Relaxed structures from a DFT study of F on C's site at the C core of the Frank partial of vacancy type in SiC (P63mc)

They can include metastable forms and reference structures, such as a clean host or a free molecule. Learned potentials proposed many of the starting structures, and made any amorphous part.

The defect in the dipole's cell (C359FSi360, charge -1), relaxed in r2SCAN:
720
Lattice="15.9459 -19.0004 0.0069 16.0182 19.0004 0.1043 0 0 12.3107" pbc="T T T"
C 17.719 -11.633 0.032
C 15.937 -9.073 0.033
C 14.196 -6.49 0.035
Si 21.266 -10.872 0.053
C 21.254 -8.986 0.057
Si 19.474 -8.427 0.052
Si 24.801 -8.03 0.068
C 19.481 -6.541 0.065
Si 15.982 -5.928 0.054
Si 21.237 -5.857 0.071
C 16.029 -4.059 0.078
C 21.252 -3.995 0.084
Si 17.794 -3.435 0.088
Si 12.548 -3.338 0.057
C 17.868 -1.564 0.117
C 12.679 -1.511 0.107
Si 10.965 -0.869 0.123
Si 16.129 -0.935 0.119
Si 21.353 -0.906 0.123
C 16.113 0.929 0.145
C 8.979 2.898 0.116
C 14.286 3.409 0.126
C 19.487 3.417 0.125
Si 10.729 3.756 0.124
Si 21.25 3.972 0.122
Si 16.028 4.053 0.121
C 10.689 5.615 0.1
Si 7.124 5.762 0.069
C 21.275 5.838 0.099
C 16.007 5.927 0.105
Si 12.458 6.38 0.101
Si 17.771 6.563 0.102
C 7.129 7.667 0.067
C 12.47 8.258 0.088
C 17.768 8.456 0.088
Si 10.662 8.691 0.082
Si 15.993 9.075 0.087
C 10.666 10.571 0.069
C 11.012 0.918 0.182
C 21.253 0.917 0.225
Si 9.183 1.037 0.212
Si 14.381 1.549 0.151
Si 19.529 1.545 0.167
C 8.032 -3.456 1.419
C 25.281 0.46 1.44
C 16.791 -16.753 1.512
C 13.238 -14.04 1.525
Si 15.034 -13.49 1.539
C 9.733 -11.11 1.528
Si 13.288 -10.827 1.546
C 7.948 -8.411 1.508
Si 11.516 -8.157 1.536
C 11.521 -6.272 1.54
C 6.164 -5.718 1.5
Si 7.988 -5.322 1.482
C 2.631 -2.911 1.489
Si 4.462 -2.325 1.486
C 4.447 -0.365 1.534
Si 0.791 0.321 1.475
Si 27.191 0.524 1.537
Si 2.672 2.88 1.519
C 18.623 -14.195 1.551
Si 20.405 -13.498 1.567
C 15.045 -11.57 1.557
C 20.401 -11.572 1.583
Si 18.607 -10.988 1.575
C 18.598 -9.089 1.585
C 13.268 -8.934 1.555
C 23.926 -8.737 1.605
Si 16.829 -8.453 1.578
Si 22.119 -8.295 1.6
C 16.843 -6.565 1.592
C 22.119 -6.43 1.608
Si 18.61 -5.931 1.604
Si 13.339 -5.835 1.572
Si 23.867 -5.702 1.605
C 18.644 -4.061 1.623
C 13.395 -3.984 1.6
C 23.843 -3.885 1.603
Si 15.179 -3.417 1.618
Si 20.396 -3.399 1.628
Si 9.844 -3.056 1.56
Si 25.494 -2.963 1.602
C 29.114 -2.934 1.591
Si 24.224 -1.086 1.565
C 30.9 -0.308 1.58
C 6.328 2.361 1.591
C 27.373 2.517 1.593
Si 29.19 3.022 1.608
Si 8.033 3.331 1.641
Si 23.88 3.783 1.591
C 8.026 5.237 1.624
C 23.935 5.635 1.604
C 13.367 5.839 1.642
C 18.638 5.924 1.643
Si 25.755 5.99 1.619
Si 9.775 6.107 1.634
Si 15.124 6.533 1.641
Si 20.416 6.492 1.637
C 9.798 7.99 1.622
Si 7.983 8.387 1.607
C 15.122 8.42 1.628
C 20.416 8.376 1.625
Si 23.994 8.701 1.617
Si 13.33 8.943 1.625
Si 18.655 9.062 1.628
C 13.32 10.843 1.612
C 18.639 10.96 1.62
Si 11.512 11.306 1.606
Si 22.198 11.379 1.616
Si 16.858 11.626 1.614
C 11.498 13.22 1.598
C 16.84 13.549 1.605
Si 13.219 14.092 1.596
Si 18.635 14.161 1.602
Si 14.975 16.754 1.585
C 15.264 -1.554 1.651
C 20.486 -1.543 1.657
C 10.017 -1.224 1.693
Si 13.533 -0.919 1.66
Si 18.729 -0.935 1.659
C 13.541 0.923 1.689
C 18.68 0.927 1.698
Si 11.795 1.496 1.716
Si 16.949 1.559 1.682
C 11.667 3.316 1.667
C 16.89 3.436 1.661
C 22.093 3.35 1.664
Si 13.401 3.986 1.661
Si 18.64 4.047 1.661
C 8.817 -0.175 1.798
Si 22.178 1.494 1.794
Si 6.107 0.447 2.061
C 7.502 -0.751 2.183
Si 7.23 -2.548 2.866
Si 24.471 1.262 2.94
C 14.046 -16.694 3.041
C 8.845 -5.995 3.034
Si 5.323 -4.956 3.033
C 5.37 -2.99 3.014
C 1.662 -0.329 3.03
Si 3.466 0.301 3.046
Si 15.874 -16.1 3.055
C 15.917 -14.172 3.077
Si 17.713 -13.55 3.092
Si 12.385 -13.305 3.066
C 17.719 -11.63 3.109
C 12.388 -11.389 3.082
Si 15.943 -10.968 3.1
Si 21.261 -10.869 3.132
Si 10.64 -10.583 3.069
C 15.936 -9.072 3.111
C 21.252 -8.984 3.135
C 10.607 -8.692 3.073
Si 14.179 -8.368 3.099
Si 19.472 -8.425 3.129
Si 24.8 -8.03 3.145
Si 8.853 -7.884 3.052
C 14.195 -6.489 3.113
C 19.48 -6.54 3.142
C 24.802 -6.162 3.143
Si 15.981 -5.927 3.131
Si 21.236 -5.857 3.148
Si 10.668 -5.593 3.085
Si 26.522 -5.256 3.144
C 10.716 -3.73 3.112
Si 12.553 -3.346 3.146
Si 22.992 -3.308 3.142
C 26.493 -3.331 3.14
Si 28.16 -2.329 3.127
C 23.153 -1.417 3.126
C 28.073 -0.273 3.092
Si 29.96 0.352 3.12
C 3.565 2.252 3.071
Si 5.364 3.004 3.11
C 24.704 3.09 3.115
Si 26.545 3.314 3.137
C 5.362 4.932 3.116
C 7.125 7.673 3.146
C 10.665 10.569 3.146
Si 14.175 11.552 3.149
C 14.147 13.492 3.138
C 19.535 13.502 3.141
Si 15.925 14.183 3.139
C 15.897 16.11 3.129
Si 17.714 16.744 3.128
C 16.028 -4.058 3.155
C 21.252 -3.995 3.162
Si 17.793 -3.434 3.165
C 17.865 -1.564 3.192
C 12.695 -1.52 3.212
Si 10.986 -0.89 3.237
Si 16.125 -0.935 3.194
Si 21.354 -0.906 3.2
C 16.107 0.929 3.217
Si 14.371 1.546 3.221
Si 19.531 1.545 3.243
C 8.961 2.85 3.187
C 14.286 3.407 3.199
C 19.488 3.417 3.202
Si 10.719 3.74 3.198
Si 21.251 3.972 3.2
Si 16.028 4.052 3.197
C 26.606 5.241 3.158
C 10.682 5.603 3.177
Si 7.112 5.772 3.151
C 21.276 5.838 3.177
C 16.007 5.926 3.182
Si 23.076 6.312 3.15
Si 12.454 6.374 3.178
Si 17.77 6.562 3.18
C 23.076 8.188 3.156
C 12.467 8.254 3.166
C 17.766 8.455 3.168
Si 10.66 8.689 3.159
Si 21.321 8.936 3.163
Si 15.991 9.073 3.165
C 21.302 10.825 3.157
C 15.974 10.977 3.154
Si 19.541 11.575 3.152
C 11.005 0.901 3.274
C 21.255 0.917 3.302
Si 9.177 0.98 3.338
Si 6.053 0.456 4.42
Si 7.977 -5.247 4.544
C 8.01 -3.343 4.471
C 25.281 0.459 4.519
C 16.772 -16.751 4.6
C 18.612 -14.186 4.637
C 13.238 -14.041 4.604
Si 15.034 -13.49 4.619
C 15.046 -11.57 4.635
C 9.733 -11.108 4.605
Si 13.289 -10.827 4.624
C 13.269 -8.934 4.633
C 7.945 -8.407 4.589
Si 11.518 -8.158 4.618
C 11.525 -6.276 4.626
C 6.17 -5.688 4.572
Si 9.823 -3.024 4.649
C 2.62 -2.907 4.558
Si 4.439 -2.292 4.553
Si 24.224 -1.086 4.643
C 4.332 -0.35 4.592
Si 0.753 0.323 4.575
Si 27.191 0.524 4.617
Si 2.645 2.891 4.612
Si 20.39 -13.477 4.663
C 20.395 -11.559 4.669
Si 18.602 -10.982 4.656
C 18.595 -9.086 4.664
C 23.926 -8.735 4.683
Si 16.828 -8.451 4.655
Si 22.118 -8.294 4.678
C 16.842 -6.563 4.67
C 22.118 -6.429 4.686
Si 18.609 -5.931 4.682
Si 13.342 -5.837 4.654
Si 23.867 -5.702 4.682
C 18.644 -4.061 4.7
C 13.4 -3.988 4.685
C 23.843 -3.885 4.681
Si 15.183 -3.418 4.698
Si 20.396 -3.399 4.705
Si 25.494 -2.963 4.68
C 29.109 -2.936 4.671
C 15.276 -1.555 4.734
C 20.486 -1.543 4.733
Si 13.55 -0.919 4.746
Si 18.728 -0.935 4.735
C 30.88 -0.309 4.67
C 6.28 2.42 4.662
C 27.373 2.517 4.672
Si 29.19 3.021 4.689
Si 8.017 3.325 4.712
C 11.67 3.317 4.737
C 16.891 3.436 4.736
C 22.093 3.35 4.742
Si 23.88 3.783 4.669
Si 13.404 3.987 4.734
Si 18.641 4.047 4.737
C 8.022 5.234 4.695
C 23.935 5.635 4.682
C 13.368 5.839 4.718
C 18.639 5.924 4.72
Si 25.756 5.991 4.697
Si 9.773 6.106 4.709
Si 15.124 6.533 4.718
Si 20.417 6.493 4.714
C 9.796 7.989 4.698
Si 7.982 8.39 4.685
C 15.122 8.42 4.706
C 20.416 8.377 4.703
Si 23.993 8.704 4.697
Si 13.329 8.943 4.702
Si 18.656 9.068 4.703
C 13.319 10.842 4.689
C 18.642 10.969 4.692
Si 11.511 11.306 4.684
Si 22.204 11.398 4.69
Si 16.859 11.629 4.69
C 11.496 13.219 4.677
C 16.842 13.55 4.679
Si 13.217 14.09 4.675
Si 18.637 14.169 4.676
Si 14.966 16.752 4.668
C 9.942 -1.188 4.8
C 13.547 0.924 4.766
C 18.681 0.926 4.772
Si 11.802 1.499 4.795
Si 16.951 1.559 4.754
Si 22.178 1.494 4.872
C 8.724 -0.067 4.98
C 7.247 -0.534 5.501
Si 7.168 -2.493 5.931
Si 24.47 1.262 6.018
C 14.043 -16.694 6.126
Si 15.871 -16.099 6.144
Si 12.384 -13.304 6.145
Si 10.638 -10.58 6.147
Si 8.849 -7.865 6.123
C 8.838 -5.964 6.098
Si 5.316 -4.952 6.103
C 5.345 -3.001 6.074
C 1.672 -0.323 6.117
Si 3.487 0.313 6.121
C 15.915 -14.171 6.16
Si 17.71 -13.549 6.178
C 17.718 -11.629 6.192
C 12.387 -11.388 6.16
Si 15.942 -10.967 6.18
Si 21.261 -10.865 6.214
C 15.936 -9.072 6.189
C 21.251 -8.982 6.215
C 10.603 -8.687 6.151
Si 14.179 -8.368 6.178
Si 19.472 -8.424 6.208
Si 24.8 -8.029 6.223
C 14.197 -6.49 6.193
C 19.48 -6.539 6.22
C 24.801 -6.162 6.222
Si 15.982 -5.928 6.211
Si 21.236 -5.857 6.226
Si 10.665 -5.58 6.16
Si 26.522 -5.256 6.222
C 16.029 -4.059 6.235
C 21.252 -3.995 6.239
C 10.713 -3.714 6.188
Si 17.794 -3.435 6.244
Si 12.551 -3.339 6.223
Si 22.992 -3.307 6.219
C 26.493 -3.331 6.219
Si 28.16 -2.328 6.208
C 23.153 -1.417 6.203
C 28.071 -0.273 6.176
Si 29.957 0.352 6.209
C 3.564 2.256 6.152
Si 5.368 2.989 6.184
C 24.704 3.09 6.193
Si 26.545 3.314 6.216
C 5.361 4.928 6.2
C 26.606 5.242 6.235
Si 7.109 5.774 6.224
Si 23.075 6.312 6.227
C 7.124 7.675 6.221
C 23.075 8.189 6.233
C 12.468 8.257 6.243
C 17.768 8.458 6.243
Si 10.661 8.691 6.235
Si 21.321 8.941 6.238
Si 15.993 9.076 6.242
C 10.664 10.57 6.223
C 21.304 10.835 6.23
C 15.975 10.979 6.23
Si 14.176 11.554 6.226
Si 19.54 11.579 6.228
C 14.149 13.493 6.215
C 19.532 13.502 6.215
Si 15.929 14.185 6.216
C 15.901 16.113 6.207
Si 17.719 16.75 6.207
C 17.871 -1.565 6.271
C 12.691 -1.513 6.284
Si 10.982 -0.87 6.311
Si 16.133 -0.935 6.273
Si 21.353 -0.906 6.277
C 16.119 0.929 6.291
Si 14.389 1.549 6.292
Si 19.529 1.544 6.32
C 8.981 2.872 6.252
C 14.292 3.41 6.273
C 19.487 3.416 6.279
Si 10.731 3.75 6.268
Si 21.251 3.972 6.277
Si 16.032 4.054 6.272
C 10.687 5.61 6.25
C 21.276 5.838 6.254
C 16.009 5.928 6.258
Si 12.458 6.378 6.254
Si 17.772 6.565 6.256
C 11.027 0.92 6.359
C 21.253 0.916 6.38
Si 9.202 1.018 6.437
Si 6.325 0.266 7.376
C 8.002 -3.316 7.539
C 6.17 -5.684 7.645
Si 7.974 -5.231 7.612
C 2.635 -2.903 7.635
Si 4.461 -2.305 7.614
C 4.489 -0.351 7.581
C 25.279 0.46 7.598
C 16.785 -16.751 7.685
C 18.617 -14.191 7.72
C 13.237 -14.039 7.683
Si 15.032 -13.489 7.699
Si 20.398 -13.487 7.744
C 15.044 -11.569 7.714
C 9.732 -11.108 7.682
Si 18.605 -10.984 7.736
Si 13.287 -10.826 7.702
C 18.597 -9.087 7.742
C 13.267 -8.933 7.711
Si 16.829 -8.452 7.734
C 7.945 -8.403 7.66
Si 11.515 -8.153 7.694
C 16.844 -6.565 7.748
C 11.521 -6.269 7.702
Si 13.34 -5.834 7.731
Si 9.822 -3.008 7.721
C 29.114 -2.934 7.75
Si 24.224 -1.086 7.721
Si 0.788 0.323 7.665
Si 27.189 0.524 7.697
C 6.347 2.324 7.67
Si 2.663 2.883 7.695
Si 23.879 3.783 7.746
Si 14.976 16.755 7.749
C 20.398 -11.565 7.752
C 23.926 -8.736 7.761
Si 22.119 -8.293 7.757
C 22.118 -6.429 7.764
Si 18.61 -5.931 7.76
Si 23.867 -5.701 7.761
C 18.646 -4.061 7.779
C 13.396 -3.984 7.763
C 23.843 -3.885 7.76
Si 15.182 -3.418 7.777
Si 20.397 -3.399 7.783
Si 25.494 -2.962 7.759
C 15.277 -1.555 7.81
C 20.488 -1.543 7.812
Si 13.552 -0.915 7.821
Si 18.731 -0.935 7.814
C 30.898 -0.307 7.756
C 13.581 0.927 7.835
Si 16.951 1.56 7.834
C 27.372 2.517 7.751
Si 29.188 3.022 7.769
Si 8.043 3.343 7.766
C 11.688 3.331 7.808
C 16.89 3.437 7.815
C 22.092 3.35 7.82
Si 13.416 3.996 7.809
Si 18.64 4.047 7.815
C 8.026 5.246 7.764
C 23.935 5.635 7.759
C 13.375 5.847 7.795
C 18.639 5.925 7.797
Si 25.755 5.991 7.774
Si 9.779 6.113 7.783
Si 15.128 6.537 7.794
Si 20.417 6.493 7.791
C 9.798 7.993 7.775
Si 7.983 8.39 7.761
C 15.124 8.423 7.782
C 20.416 8.378 7.777
Si 23.993 8.706 7.771
Si 13.331 8.946 7.779
Si 18.656 9.068 7.779
C 13.321 10.845 7.766
C 18.643 10.969 7.768
Si 11.512 11.307 7.761
Si 22.205 11.401 7.765
Si 16.86 11.63 7.766
C 11.498 13.22 7.754
C 16.845 13.553 7.755
Si 13.219 14.092 7.752
Si 18.643 14.17 7.753
C 9.969 -1.174 7.871
C 18.681 0.926 7.852
Si 11.855 1.516 7.856
Si 22.176 1.494 7.95
C 8.786 -0.065 8.085
C 7.342 -0.563 8.672
Si 7.183 -2.525 9.036
C 5.358 -3.015 9.149
Si 24.469 1.262 9.096
C 14.047 -16.693 9.203
Si 15.877 -16.099 9.221
C 15.917 -14.171 9.238
Si 12.383 -13.303 9.222
C 12.386 -11.388 9.237
Si 10.638 -10.581 9.224
C 10.603 -8.689 9.226
Si 8.85 -7.871 9.196
C 8.836 -5.972 9.166
Si 10.66 -5.575 9.237
Si 5.319 -4.964 9.181
C 1.767 -0.325 9.19
Si 3.655 0.299 9.191
C 3.617 2.237 9.224
Si 5.426 2.92 9.232
Si 17.713 -13.552 9.256
C 17.718 -11.632 9.269
Si 15.943 -10.968 9.257
Si 21.265 -10.869 9.291
C 15.937 -9.072 9.267
C 21.253 -8.984 9.292
Si 14.18 -8.368 9.255
Si 19.474 -8.426 9.286
Si 24.801 -8.03 9.301
C 14.197 -6.49 9.268
C 19.481 -6.54 9.298
C 24.802 -6.162 9.299
Si 15.983 -5.928 9.288
Si 21.237 -5.857 9.304
Si 26.523 -5.256 9.3
C 16.031 -4.059 9.311
C 21.252 -3.995 9.318
C 10.697 -3.704 9.268
Si 17.795 -3.435 9.321
Si 12.544 -3.335 9.301
Si 22.991 -3.307 9.298
C 26.495 -3.33 9.296
Si 28.163 -2.326 9.285
C 17.871 -1.564 9.349
C 23.153 -1.417 9.281
C 28.075 -0.272 9.253
Si 29.966 0.353 9.286
C 9.02 2.933 9.308
C 24.703 3.091 9.271
Si 26.543 3.315 9.294
Si 10.755 3.777 9.34
C 5.391 4.887 9.264
C 26.605 5.242 9.313
C 10.7 5.627 9.326
Si 7.121 5.768 9.3
C 21.275 5.838 9.331
C 16.009 5.928 9.337
Si 23.075 6.312 9.304
Si 12.465 6.386 9.331
Si 17.771 6.563 9.334
C 7.128 7.671 9.299
C 23.076 8.189 9.308
C 12.472 8.262 9.32
C 17.767 8.456 9.319
Si 10.663 8.692 9.313
Si 21.321 8.938 9.313
Si 15.993 9.076 9.319
C 10.666 10.571 9.301
C 21.303 10.829 9.303
C 15.976 10.98 9.307
Si 14.177 11.556 9.303
Si 19.54 11.574 9.305
C 14.152 13.496 9.293
C 19.533 13.498 9.294
Si 15.934 14.189 9.293
C 15.918 16.118 9.285
Si 17.748 16.751 9.288
C 12.693 -1.511 9.362
Si 10.986 -0.857 9.384
Si 16.133 -0.935 9.351
Si 21.353 -0.906 9.356
C 11.112 0.931 9.407
C 16.117 0.93 9.374
Si 19.528 1.545 9.399
Si 14.387 1.551 9.378
C 14.288 3.412 9.355
C 19.486 3.417 9.358
Si 21.25 3.972 9.355
Si 16.03 4.054 9.353
C 21.253 0.917 9.458
Si 9.331 1.125 9.453
Si 6.79 0.307 10.432
C 7.983 -3.381 10.639
C 7.946 -8.409 10.736
C 6.16 -5.711 10.726
Si 7.974 -5.284 10.689
C 2.655 -2.905 10.718
Si 4.504 -2.324 10.707
C 4.666 -0.378 10.705
Si 0.823 0.321 10.725
C 25.279 0.46 10.675
C 6.429 2.319 10.748
C 16.802 -16.753 10.753
C 18.627 -14.199 10.79
C 13.237 -14.039 10.76
Si 15.032 -13.489 10.774
Si 20.414 -13.511 10.81
C 15.044 -11.569 10.791
C 20.405 -11.58 10.823
C 9.732 -11.11 10.76
Si 18.61 -10.991 10.811
Si 13.287 -10.827 10.779
C 18.6 -9.091 10.819
C 13.268 -8.934 10.788
C 23.927 -8.737 10.839
Si 16.831 -8.454 10.811
Si 22.12 -8.294 10.833
Si 11.516 -8.157 10.769
C 16.844 -6.566 10.825
C 22.119 -6.429 10.841
C 11.522 -6.274 10.772
Si 18.61 -5.931 10.838
Si 13.341 -5.835 10.806
Si 23.867 -5.701 10.838
C 13.398 -3.986 10.834
C 23.844 -3.885 10.837
Si 9.788 -2.992 10.797
Si 25.494 -2.962 10.836
C 29.119 -2.932 10.826
Si 24.224 -1.086 10.799
C 30.916 -0.306 10.823
Si 27.19 0.525 10.773
C 27.372 2.518 10.828
Si 2.686 2.874 10.761
Si 29.189 3.022 10.844
Si 23.879 3.783 10.824
C 8.043 5.25 10.846
C 23.934 5.635 10.836
Si 7.985 8.387 10.84
Si 23.993 8.702 10.848
C 13.322 10.845 10.845
C 18.639 10.959 10.842
Si 11.513 11.308 10.839
Si 22.199 11.383 10.842
Si 16.86 11.629 10.844
C 11.499 13.221 10.832
C 16.845 13.553 10.833
Si 13.222 14.094 10.83
Si 18.644 14.165 10.832
Si 14.984 16.757 10.822
C 18.645 -4.061 10.857
Si 15.183 -3.418 10.851
Si 20.397 -3.399 10.861
C 15.278 -1.554 10.886
C 20.486 -1.543 10.89
C 9.879 -1.125 10.904
Si 13.555 -0.914 10.895
Si 18.729 -0.935 10.892
C 13.569 0.929 10.927
C 18.68 0.926 10.931
Si 16.949 1.559 10.916
C 11.674 3.331 10.899
Si 8.076 3.353 10.85
C 16.889 3.437 10.895
C 22.092 3.35 10.897
Si 13.408 3.993 10.894
Si 18.64 4.047 10.894
C 13.372 5.845 10.875
C 18.638 5.925 10.876
Si 25.754 5.99 10.852
Si 9.786 6.115 10.863
Si 15.127 6.536 10.874
Si 20.417 6.492 10.868
C 9.801 7.995 10.854
C 15.124 8.423 10.861
C 20.416 8.376 10.855
Si 13.332 8.947 10.858
Si 18.655 9.062 10.855
C 8.729 0.172 10.953
Si 11.834 1.514 10.956
Si 22.176 1.494 11.028
F 7.085 -1.238 12.126
C 8.842 -5.995 12.249
Si 7.137 -2.856 12.204
Si 3.66 0.299 12.25
Si 24.469 1.262 12.173
C 14.049 -16.693 12.275
Si 15.88 -16.099 12.288
C 15.918 -14.172 12.31
Si 17.716 -13.554 12.325
Si 12.383 -13.304 12.299
C 12.387 -11.389 12.315
Si 15.944 -10.969 12.333
Si 10.64 -10.584 12.301
C 10.606 -8.694 12.303
Si 14.179 -8.368 12.332
Si 8.853 -7.885 12.275
Si 10.662 -5.585 12.303
Si 5.276 -5.033 12.27
C 10.709 -3.714 12.321
C 5.307 -3.124 12.258
C 1.767 -0.326 12.252
C 28.076 -0.272 12.325
C 3.624 2.234 12.292
Si 5.439 2.9 12.31
C 24.703 3.091 12.348
C 5.397 4.876 12.339
C 24.802 -6.162 12.376
Si 26.523 -5.256 12.377
Si 22.991 -3.307 12.375
C 26.495 -3.33 12.373
Si 28.163 -2.327 12.36
C 23.153 -1.417 12.359
Si 29.968 0.353 12.352
Si 26.544 3.315 12.37
C 26.605 5.241 12.39
Si 23.076 6.311 12.382
C 23.076 8.188 12.387
Si 21.32 8.933 12.393
C 21.299 10.823 12.385
C 15.976 10.978 12.386
Si 14.177 11.555 12.382
Si 19.526 11.555 12.385
C 14.152 13.495 12.371
C 19.502 13.461 12.375
Si 15.934 14.188 12.371
C 15.917 16.117 12.362
Si 17.748 16.751 12.359
